Q: What does DD-r2SCANH with spin-orbit coupling give for YInS2 (space group R-3m)?
A: The bandgap difference (lowest direct − fundamental, DD-r2SCANH) is 1.06 eV.

Task: estimate the DD-r2SCANH with spin-orbit coupling result for trigonal BaGe$_{4}$O$_{9}$ (barium tetragermanate) (space group P321, no. 150).
Answer: bandgap difference (lowest direct − fundamental, DD-r2SCANH) 0.00 eV

Task: estimate the DD-r2SCANH with spin-orbit coupling result for orthorhombic K$_{2}$Hg$_{3}$Ge$_{2}$Se$_{8}$ (space group Aea2, no. 41).
Answer: bandgap difference (lowest direct − fundamental, DD-r2SCANH) 0.47 eV

Q: What does DD-r2SCANH with spin-orbit coupling give for SnSiO3 (space group P2/c)?
A: The bandgap difference (lowest direct − fundamental, DD-r2SCANH) is 0.00 eV.

Q: What does DD-r2SCANH with spin-orbit coupling give for monoclinic Cu$_{2}$SiS$_{3}$ (space group Cc, no. 9)?
A: The bandgap difference (lowest direct − fundamental, DD-r2SCANH) is 0.00 eV.

Q: What does DD-r2SCANH with spin-orbit coupling give for orthorhombic AgC$_{6}$F$_{5}$ (pentafluorophenylsilver) (space group Cmcm, no. 63)?
A: The bandgap difference (lowest direct − fundamental, DD-r2SCANH) is 0.54 eV.

Task: estimate the DD-r2SCANH with spin-orbit coupling result for tetragonal AgZn$_{2}$InS$_{4}$ (space group I$\bar{4}$2m, no. 121).
Answer: bandgap difference (lowest direct − fundamental, DD-r2SCANH) 0.00 eV

Q: What does DD-r2SCANH with spin-orbit coupling give for scheelite-type CaZnF$_{4}$?
A: The bandgap difference (lowest direct − fundamental, DD-r2SCANH) is 0.00 eV.

Task: estimate the DD-r2SCANH with spin-orbit coupling result for orthorhombic YO(NO$_{3}$) (yttrium oxynitrate) (space group Pcca, no. 54).
Answer: bandgap difference (lowest direct − fundamental, DD-r2SCANH) 0.06 eV

Task: estimate the DD-r2SCANH with spin-orbit coupling result for tetragonal Sr$_{2}$CuGaO$_{3}$S (space group P4/nmm, no. 129).
Answer: bandgap difference (lowest direct − fundamental, DD-r2SCANH) 0.00 eV

Task: estimate the DD-r2SCANH with spin-orbit coupling result for orthorhombic KTaWO$_{6}$ (space group Ima2, no. 46).
Answer: bandgap difference (lowest direct − fundamental, DD-r2SCANH) 0.23 eV

Task: estimate the DD-r2SCANH result for cotunnite-type calcium fluoride.
Answer: bandgap difference (lowest direct − fundamental, DD-r2SCANH) 0.00 eV

Task: estimate the DD-r2SCANH with spin-orbit coupling result for GaSe2 (space group P-1).
Answer: bandgap difference (lowest direct − fundamental, DD-r2SCANH) 0.02 eV

Task: estimate the DD-r2SCANH with spin-orbit coupling result for monoclinic Sr$_{2}$CaMoO$_{6}$ (space group P2$_{1}$/c, no. 14).
Answer: bandgap difference (lowest direct − fundamental, DD-r2SCANH) 0.04 eV

Task: estimate the DD-r2SCANH with spin-orbit coupling result for trigonal Mg$_{4}$Sb$_{2}$O$_{9}$ (space group P$\bar{3}$c1, no. 165).
Answer: bandgap difference (lowest direct − fundamental, DD-r2SCANH) 0.00 eV

Task: estimate the DD-r2SCANH with spin-orbit coupling result for La4Ga6O15 (space group Ima2).
Answer: bandgap difference (lowest direct − fundamental, DD-r2SCANH) 0.00 eV

Task: estimate the DD-r2SCANH with spin-orbit coupling result for orthorhombic AgCd$_{2}$InS$_{4}$ (space group Pmn2$_{1}$, no. 31).
Answer: bandgap difference (lowest direct − fundamental, DD-r2SCANH) 0.00 eV

Q: What does DD-r2SCANH give for Ca4NiO6 (space group R-3c)?
A: The bandgap difference (lowest direct − fundamental, DD-r2SCANH) is 0.00 eV.

Q: What does DD-r2SCANH with spin-orbit coupling give for SrBi2O6 (space group P-31m)?
A: The bandgap difference (lowest direct − fundamental, DD-r2SCANH) is 0.11 eV.

Task: estimate the DD-r2SCANH with spin-orbit coupling result for tetragonal Li$_{2}$PbGeS$_{4}$ (space group I$\bar{4}$2m, no. 121).
Answer: bandgap difference (lowest direct − fundamental, DD-r2SCANH) 0.06 eV

Task: estimate the DD-r2SCANH with spin-orbit coupling result for sulvanite Cu3VS4 (space group P-43m).
Answer: bandgap difference (lowest direct − fundamental, DD-r2SCANH) 0.37 eV

Task: estimate the DD-r2SCANH with spin-orbit coupling result for chalcopyrite BeSnAs$_{2}$.
Answer: bandgap difference (lowest direct − fundamental, DD-r2SCANH) 0.23 eV

Q: What does DD-r2SCANH with spin-orbit coupling give for TlSe-type thallium indium diselenide?
A: The bandgap difference (lowest direct − fundamental, DD-r2SCANH) is 0.00 eV.

Q: What does DD-r2SCANH with spin-orbit coupling give for rhombohedral Sr$_{4}$PtO$_{6}$ (space group R$\bar{3}$c, no. 167)?
A: The bandgap difference (lowest direct − fundamental, DD-r2SCANH) is 0.00 eV.

Q: What does DD-r2SCANH with spin-orbit coupling give for 6H-Ba$_{4}$Ta$_{2}$O$_{9}$ (space group P6$_{3}$/m, no. 176)?
A: The bandgap difference (lowest direct − fundamental, DD-r2SCANH) is 0.04 eV.

Task: estimate the DD-r2SCANH with spin-orbit coupling result for monoclinic LaGaSe$_{2}$ (space group Pm, no. 6).
Answer: bandgap difference (lowest direct − fundamental, DD-r2SCANH) 0.71 eV

Q: What does DD-r2SCANH with spin-orbit coupling give for triclinic K$_{4}$ZrO$_{4}$ (space group P$\bar{1}$, no. 2)?
A: The bandgap difference (lowest direct − fundamental, DD-r2SCANH) is 0.07 eV.

Task: estimate the DD-r2SCANH with spin-orbit coupling result for monoclinic Mg$_{3}$Se$_{2}$S (space group Cc, no. 9).
Answer: bandgap difference (lowest direct − fundamental, DD-r2SCANH) 0.00 eV

Q: What does DD-r2SCANH with spin-orbit coupling give for β-Ge3N4 (space group P63/m)?
A: The bandgap difference (lowest direct − fundamental, DD-r2SCANH) is 0.00 eV.

Q: What does DD-r2SCANH with spin-orbit coupling give for monoclinic ordered CuGaTe$_{0.5}$Se$_{1.5}$ (space group C2, no. 5)?
A: The bandgap difference (lowest direct − fundamental, DD-r2SCANH) is 0.00 eV.

Task: estimate the DD-r2SCANH with spin-orbit coupling result for orthorhombic CaGaAlSe$_{4}$ (space group Ama2, no. 40).
Answer: bandgap difference (lowest direct − fundamental, DD-r2SCANH) 0.18 eV

Task: estimate the DD-r2SCANH with spin-orbit coupling result for rhombohedral Ca$_{3}$TeO$_{6}$ (calcium orthotellurate) (space group R$\bar{3}$, no. 148).
Answer: bandgap difference (lowest direct − fundamental, DD-r2SCANH) 0.32 eV